Simulation summary

[r2SCAN] Ti_Sn-doped Zn2SnO4 (P4122) at 25% site fraction, 3.1×10²¹ Ti/cm³, without spin-orbit coupling, periodic arrangement of neutral dopant atoms, undoped bulk r2SCAN cell dimensions (remark: not checked against measurements): average position of the lowest Ti d state in the conduction band above E_VBM = 3.55 eV, lowest Ti d level in the CB, bottom relative to E_VBM = 3.24 eV, top of the lowest resonant Ti d band in the CB, measured from the VBM = 3.97 eV, percent occupancy of the lowest Ti d resonant level in the conduction band = 0.0 %, share on Ti of the lowest Ti d level in the conduction band = 81 %